Calculations on Re on Ga's site in β-Ga2O3 (C2/m) (charge +4, on the Ga site with 4 O at 1.84 to 1.87 Å) with r2SCAN (remark: such values missed their lab check) yield an initial-state ΔEB(O 1s), defective minus perfect crystal, for a single atom 1.7 Å from the defect centre (lower signed value of 2 site types there) of 3.58 eV, an initial-state O 1s core-level binding energy shift relative to the pristine crystal for an atom 1.7 Å from the defect center (higher value of 2 inequivalent site types at that distance) of 4.05 eV, an O 1s ΔBE (initial state, defective minus perfect crystal, 2-atom average at 1.8 Å from the defect center) of 3.18 eV, an O 1s initial-state CLS (binding-energy scale, perfect-crystal reference) of one atom at a distance of 2.3 Å from the defect centre of 1.64 eV, an O 1s initial-state CLS (binding-energy scale, perfect-crystal reference) of one atom at a distance of 2.4 Å from the defect centre of 2.16 eV and an O 1s ΔBE (initial state, defective minus perfect crystal, 2-atom average at 3.3 Å from the defect center) of 1.19 eV.

With PBEsol, we obtain for the band of the antisymmetric Al-C stretch of CH3 bonded to Al (the lower in wavenumber of 2 such; 2 modes per cell) at the reacting site after the step O-SiMe3* + Al2Me6 → O-Al2Me5* + SiMe4 (earlier: SiMe3(NMe2) binds at O-H and loses NMe2 as HNMe2) on (0001)-oriented α-Al2O3 with a hydroxylated surface (15.3 bridging OH sites/nm²) (simulation cell of 1.4 nm²) (remark: not checked against measurements; the product may have lower forms; less sure, as it couples to atoms that were held; rough, from few k-points) a per-cell infrared absorption intensity summed over x and y in the surface plane of 310 km/mol.

With rev-vdW-DF2, we obtain for an interstitial S atom in the subsurface layers of the Al/Rh-terminated RhAl(110) slab (most stable subsurface site at depths of 2.15 to 4.3 Å, 1.3 S per nm²) (remark: metastable, as a structure with a displaced host atom lies lower) a vibrational wavenumber of S in the frozen host (lowest of its three modes) of 298 cm^-1, a middle of the three vibrational frequencies of S (host atoms fixed) of 389 cm^-1 and a vibrational wavenumber of S in the frozen host (highest of its three modes) of 436 cm^-1.

Calculations on the reaction Pt(PF3)2* → Pt(PF3)* + PF3* on Si-terminated PtSi(011) (axes b < a < c) precovered with 10.1 Si per nm² (1.58 nm² cell) with optB88-vdW//rev-vdW-DF2 (remark: the same calculation in rev-vdW-DF2 missed its lab check on clean surfaces' barriers) yield a transition-state energy relative to the adsorbed reactant of 0.42 eV and a reverse reaction barrier with respect to separately adsorbed products of 0.25 eV.

Calculations on the band of the Si-O stretch of OH bonded to Si (the lower in wavenumber of 2 such; one mode per cell) at the reacting site before the step O-H* + O-Si(nPr)Cl2* → (O)2Si(nPr)Cl* + HCl (earlier: Si(nPr)Cl3 binds at O-H and loses Cl as HCl) on amorphous SiO2 slab bearing 4.1 OH per square nanometer of surface (simulation cell of 1.5 nm²) with PBEsol (remark: not checked against measurements; one small patch, and a learned potential made the glass; rough, from few k-points) yield a per-cell infrared absorption intensity summed over x and y in the surface plane of 340 km/mol.

With r²SCAN+rVV10//rev-vdW-DF2, we obtain for H2* splitting into 2 H* on Ru(0001) precovered with 3.1 Me-amd per nm² (1.59 nm² cell, Me-amd: N,N'-dimethylacetamidinate) (remark: the same calculation in rev-vdW-DF2 missed its lab check on clean surfaces' barriers; no saddle was found on the path) a proposed-path E_max relative to infinitely separated product adsorbates of 0.94 eV and a highest energy on the proposed pathway, relative to the vapour-phase reactant of -0.46 eV.

With r²SCAN+rVV10, we obtain for the etch step (*Ge)2GeF2 + HF(g) + HF(g) → (*Ge)GeF3 + *GeH + HF(g) (HF breaking the Ge-Ge back bond, with a second HF as the proton's relay; once the site has reacted with 1 HF) on Ge(100)-(2×1), with one H on each dimer atom (1.28 nm² cell) a lower bound for the imaginary wavenumber at the transition state of 514 cm^-1.

With BEEF-vdW on rev-vdW-DF2 geometries, we obtain for an ordered monolayer of the carboxylic acid C7HF5O2 (R-COOH → RCOO* + ½ H2, R = pentafluorophenyl) on pristine Al(111) (remark: not checked against measurements; a thicker slab binds a little more weakly; a small difference, which magnifies errors) a reaction energy ΔEr per molecule inserted into the monolayer (from 2.90 to 3.63 molecules/nm², negative if downhill) of -2.9 eV and a reaction energy ΔEr per molecule inserted into the monolayer (from 3.63 to 4.15 molecules/nm², negative if downhill) of -1.7 eV.

With HSE06 ΔSCF on r²SCAN+rVV10 geometries, we obtain for a surface Hf atom (bonded to 6 O, and to O of the adsorbate; 3.9 Å below the adsorbate-free surface's top heavy atom) beside intact adsorbed HCOOH on amorphous HfO2 with a surface fluorine density of 6.7 nm⁻² (adsorbed at a surface density of 0.84 × 10¹⁴ per cm²) (remark: its lab check passed, but had no case like this; one small patch, and a learned potential made the glass; the surface is metastable, as it has a lower form; at best metastable, as a reacted form is lower; a bond of the surface opens; less sure for a transition metal in a compound) a binding energy offset of the hafnium 4f7/2 photoemission peak from the substrate's own peak of 0.58 eV.

With r2SCAN, we obtain for P on N's site next to a vacancy of N in wurtzite GaN (P63mc) (charge +1, C1 symmetry, local vibrational mode: the highest of 3, in a phonon gap) a mode kinetic energy fraction on the defect P of 0.72, a fractional contribution to the mode kinetic energy from a Ga neighbour 2.21 Å away from the P of the defect of 0.13, a fractional contribution to the mode kinetic energy from a Ga neighbour 2.20 Å away from the P of the defect of 0.07 and an inclination to the c axis of the motion of the phosphorus atom in the defect of 23 deg.

With HSE06-D3(BJ)//r²SCAN+rVV10, we obtain for the etch step *AsH + HF(g) → F (on 1 In) + *AsH-H (HF splitting its H-F bond; once the site has reacted with 1 HF) on adsorbate-free InAs(110) (in-plane cell area of 1.57 nm²) (remark: not checked against measurements; a higher saddle may lie on the way; the saddle covers only a later part of the step) an activation energy from the adsorbed state of 1.32 eV and a transition-state energy relative to the separated reactants of 0.24 eV.

Calculations on the Cp2MoH2/purge/O3/purge sequence for thermal ALD of Mo on Mo(111) (doses: 10 Pa for 2 s then 100 Pa for 10 s, with 5 s purges) with a mean-field microkinetic model on rev-vdW-DF2 (worse than guessing on published processes) (remark: this model missed its lab check; the growth of metal is probably false, as such processes give oxides; the precursor already loosens a ligand as it lands; the model has no sink for the precursor's carbon, so any that stays limits growth; saturation is unsure, as dense layers rebuild the surface; rests on which adsorbates are assumed to crowd each other; the precursor may go on decomposing, so the real window may end far lower; the film may be impure; by-products leave only because the model's crowding weakens their binding) yield a bottom of the ALD process temperature window, scan of 50–400 °C of 300 °C.